Stillinger-Weber (force field) run on CdZnS2 (No. 186), (10-10) plane strained biaxially by -1% finished: energy relative to the unstrained structure = 2.122 meV per atom, ⟨σ_∥⟩ (tension positive) = -1.562 GPa
DFT (PBE) run on SrAl6HfO12 (C2), +1.5% biaxial strain in the (001) plane, other dimensions held finished: energy relative to the unstrained structure = 1.630 meV per atom, ⟨σ_∥⟩ (tension positive) = 1.722 GPa
MACE-MPA-0 (machine-learned potential) run on SnGeO4 (No. 65), (001) plane strained biaxially by -0.75% finished: energy relative to the unstrained structure = 1.197 meV per atom, ⟨σ_∥⟩ (tension positive) = -2.328 GPa
DFT (LDA) run on Mn6IrPt (No. 187), (0001) plane strained biaxially by +1.5% (remark: doubtful: it includes the strain energy of another functional's geometry) finished: energy relative to the unstrained structure = 31.37 meV per atom